[RPBE] Ta diffusion along the (21-31) twin boundary in hcp Ru (remark: the same calculation in r2SCAN missed its lab check): segregation energy, E_seg, with respect to the most stable bulk site in Ru (negative for attraction) = -0.54 eV